Compound	Symmetry	Case	Functional	Remark	Result
NaCdI$_3$	C2/m	-	vdW-DF2	-	formation energy -1.10 eV/atom
ZrTaFe$_2$	P4/mmm	-	GGA-PBEsol	-	volume 14.6 Å³/atom
HfZnIn$_2$	P4/mmm	-	HSE06 hybrid DFT	doubtful	mean Fermi velocity 8.320 10⁵ m/s
V$_2$Mn$_3$Si	R$\bar{3}$m	-	GGA-PBEsol	-	elastic constant C13 160.8 GPa; elastic constant C33 442.4 GPa; elastic constant C44 119.1 GPa; largest spin moment on one atom 0.648 μB; Poisson's ratio (Hill average) 0.310; longitudinal speed of sound in a polycrystal 7.430 km/s
LuInOSe$_2$	P4/nmm	-	r2SCAN+D3(BJ)-ATM	doubtful	electron effective mass 0.17 m_e
SrAg$_5$	F$\bar{4}$3m	keeping the CaAg$_5$ lattice	PBEsol+D3(BJ)	-	density of states within about 0.2 eV of the Fermi level 0.490 states/eV per atom
CdHg4Zn3Te8	R3m	-	GGA-PBEsol	-	bulk modulus 44 GPa
Mg$_2$LaZn$_2$	Fmmm	-	vdW-DF3-opt2	-	density of states within about 0.4 eV of the Fermi level 0.789 states/eV per atom
Hg$_2$GeTe$_4$	I$\bar{4}$	under +3.38% shear between [001] and [100]	HSE06 hybrid DFT	-	mean distance to the nearest neighbour 2.675 Å; shortest distance from Te to its first shell of neighbours 2.599 Å; longest distance from Te to its first shell of neighbours 2.866 Å
Pb$_2$STe	R$\bar{3}$m	-	LDA (VWN)	-	calculated smallest direct gap 0.420 eV
VSn$_3$	I4/mmm	-	PBEsol+SOC	-	density of states within about 0.2 eV of the Fermi level 0.858 states/eV per atom; largest orbital moment on one atom, in size 0.025 μB
BaCdTiSe$_4$	P4/nbm	keeping the BaZnTiSe$_4$ lattice	HSE06 hybrid DFT	-	calculated smallest direct gap 2.740 eV
Ti6AgIn	Pm-3	-	GGA-PBEsol	-	bulk modulus 124 GPa
AgCu5	Cmmm	-	r2SCAN meta-GGA	-	density of states within about 0.2 eV of the Fermi level 0.290 states/eV per atom
half-Heusler VCoGe	-	-	CAM-B3LYP	without LO-TO splitting	highest zone-center phonon 317 cm-1
RuCd$_2$	I4/mcm	-	GAM	-	density of states within about 0.4 eV of the Fermi level 0.719 states/eV per atom
CuSiSO$_2$	Pmc2$_1$	-	rVV10	-	lowest optical phonon at the zone centre (negative if imaginary) 57.91 cm⁻¹
CdHgBe4S6	P3m1	-	r2SCAN meta-GGA	-	electron effective mass 0.44 m_e
InAlSe$_2$Te	Cm	biaxial ε$_∥$ = +0.8%, (001) plane	r2SCAN+D3(BJ)	-	lattice constant a 6.976 Å; lattice constant b 3.890 Å; lattice constant c 9.693 Å; density 5.396 g/cm³; mean distance to the nearest neighbour 2.609 Å; shortest distance from Te to its first shell of neighbours 2.810 Å
SrBi$_2$HfO$_6$	R3	-	HISS	-	calculated band gap 4.88 eV
LaCuAl$_3$	I4mm	-	optB88-vdW	-	volume 20.0 Å³/atom
Sr$_3$InO	Pm$\bar{3}$m	biaxial ε$_∥$ = -1%, (001) plane	BEEF-vdW	-	volume 29.0 Å³/atom
CaAg$_2$SiSe$_4$	I222	-	GGA-PBEsol	-	bulk modulus 44 GPa
InAl$_4$Sb$_5$	Cm	keeping the GaAl$_4$Sb$_5$ lattice	GGA-PBEsol	-	lowest optical phonon at the zone centre (negative if imaginary) 38.18 cm⁻¹